Computed values

At the r²SCAN+rVV10 level, polar orthorhombic (Pca21) HfO2 with La on 12.5% of the cation sites and compensating vacancies on 3.12% of the O sites (clamped to the polar phase's (111) plane at 0% biaxial strain, in its own lowest orientation, one quasi-random Hf28La4O62 cell) shows a mean La charge state from Bader partitioning, positive for electron loss of 2.15 e, a mean Hf charge state from Bader partitioning, positive for electron loss of 2.72 e and a mean O charge state from Bader partitioning, positive for electron loss of -1.37 e.
At the HSE level, Ge on Si's site near the interface of SiO2 on Si0.75Ge0.25(110) strained to Si (2.0 Å into the amorphous SiO2 from interface 1, at a site bonded to 4 O) (remark: one site in one model) shows a net spin moment of the cell at charge 0 of 0.00 μ_B, a shortest bond length of the Ge atom, to O, charge state 0 of 1.767 Å and an IAO-based partial atomic charge on Ge at total charge 0 of 1.22 e.
According to r²SCAN+rVV10, a 6-layer stack of MoS2 in AbA BcB AbA BcB CaC AbA stacking (sites lettered from the bottom, anions in capitals) (remark: not checked against measurements) has a contribution of layer 6 from the bottom to the valence band maximum of 14 %, a conduction band minimum at K relative to the top vacuum level of -4.555 eV, a wavefunction weight on layer 1 from the bottom at the conduction band edge Ec of 0.00 %, a wavefunction weight on layer 2 from the bottom at the conduction band edge Ec of 0.00 %, a wavefunction weight on layer 3 from the bottom at the conduction band edge Ec of 100 % and a wavefunction weight on layer 4 from the bottom at the conduction band edge Ec of 0.00 %.
At the detailed balance with unit sticking on rev-vdW-DF2 level, cyclo-CH2CH2CH2CHCH_ads at the Ir(100) surface (remark: this method missed its lab check on binding energies) shows a log10(k_des/s⁻¹) at 200 °C of -1.9, a log10(k_des/s⁻¹) at 300 °C of 1.5 and a log10(k_des/s⁻¹) at 400 °C of 3.9.
According to transition-state theory on rev-vdW-DF2//r²SCAN+rVV10, the reaction O-ZnMe* + NH3 → O-Zn(NH2)* + CH4 (co-reactant's ligand exchange; following O-H* + ZnMe2 → O-ZnMe* + CH4; the grafted Zn is bonded to one O of the surface) on α-cristobalite SiO2(101) with 4.9 single silanols per nm² (1.63 nm² cell) (remark: r2SCAN+rVV10 missed its lab check on barriers) has a log10 of the gas-surface reaction rate per available site (s⁻¹) at a reactant partial pressure of 1 Torr and 100 °C of -0.4, a log10 of the gas-surface reaction rate per available site (s⁻¹) at a reactant partial pressure of 1 Torr and 200 °C of 0.0, a log10 of the gas-surface reaction rate per available site (s⁻¹) at a reactant partial pressure of 1 Torr and 300 °C of 0.3, a log10 of the gas-surface reaction rate per available site (s⁻¹) at a reactant partial pressure of 1 Torr and 400 °C of 0.5, a log10 k for the surface reaction of the adsorbed reactant (k in s⁻¹, 100 °C) of 0.0 and a log10 k for the surface reaction of the adsorbed reactant (k in s⁻¹, 200 °C) of 2.5.
At the PBEsol ΔSCF on r²SCAN+rVV10 geometries level, a C atom (in C2H6GaO; bonded to 3 H and C) of the adsorbed product of the step O-GaEt2* + H2O → O-GaEt(OH)* + C2H6 (earlier: GaEt3 binds at O-H and loses Et as C2H6) on hydroxylated (010) surface of β-Ga2O3 with OH densities of 5.8 nm⁻² (terminal) and 5.8 nm⁻² (bridging) (coverage 0.73 per nm²) (remark: its lab check passed, but had no case like this; the product may have lower forms) shows a C 1s core ionization energy (relative to the vacuum level of the surface with no adsorbate, calibrated using one experimental peak) of 289.97 eV.
At the r²SCAN+rVV10 level, Pca21-phase HfO2 with calcium on 3.12% of its cation sites, 1.56% of its O sites vacant to compensate and a further 1.56% vacant without compensation (stress-free, one quasi-random Hf31CaO62 cell, single domain, axis 1 the long one and 3 along the polarization as counted from fluorite) (remark: not checked against measurements) shows a piezoelectric coefficient d33 of -2.4 pm/V, a piezoelectric coefficient d31 of -1.7 pm/V, a piezoelectric coefficient d32 of -2.0 pm/V, a piezoelectric coefficient d15 of -2.0 pm/V, a piezoelectric coefficient d24 of 6.8 pm/V and a thin-film piezoelectric coefficient d33,f along c, substrate-clamped of -3.57 pm/V.
At the RPBE//r²SCAN+rVV10 level, the reaction (O)2Ti(OiPr)2* + H2O → (O)2Ti(OH)(OiPr)* + iPrOH (co-reactant's ligand exchange; following O-H* + Ti(OiPr)4 → O-Ti(OiPr)3* + iPrOH and then O-H* + O-Ti(OiPr)3* → (O)2Ti(OiPr)2* + iPrOH; the grafted Ti is bonded to two O of the surface) on hydroxylated anatase-phase TiO2 (001), terminal OH site density 4.7 per nm² (1.28 nm² cell) (remark: r2SCAN+rVV10 missed its lab check on barriers) shows a barrier height referenced to the adsorbed state of 0.63 eV, a transition-state energy relative to the separated reactants of 0.56 eV, a ΔE‡_rev (adsorbed products) of 0.37 eV and an overall energy barrier including desorption (largest rise from any state to a later one) of 0.63 eV.